First-principles data

According to r2SCAN on HSE06 geometries, the nitrogen–vacancy complex ($\mathrm{N_{O}}$–$\mathrm{v_{Mg}}$) in MgO (charge 0, spin 1/2, about Cs symmetry, nucleus: Mg with 5 O at 2.03 to 2.16 Å and 1 N at 2.21 Å, 2.21 Å from the atom with the most spin, mean of 2 alike) (remark: this charge is never the stable one; the isotropic part lacks core polarization) has a ²⁵Mg isotropic hyperfine coupling constant of 2.90 MHz and an axial component b of the ²⁵Mg hyperfine tensor (A$_{∥}$ = A$_{iso}$ + 2b) of -0.12 MHz.
According to PBEsol on HSE06 geometries, the magnesium–niobium complex ($\mathrm{Mg_{Hf}}$–$\mathrm{Nb_{Hf}}$) in monoclinic HfO$_{2}$ (charge -2, spin 1/2, about C1 symmetry, nucleus: Mg with 6 O at 2.05 to 2.28 Å, part of the defect, 3.78 Å from the atom with the most spin) (remark: the isotropic part lacks core polarization) has a ²⁵Mg isotropic hyperfine coupling constant of -1.29 MHz and an axial component b of the ²⁵Mg hyperfine tensor (A$_{∥}$ = A$_{iso}$ + 2b) of -0.14 MHz.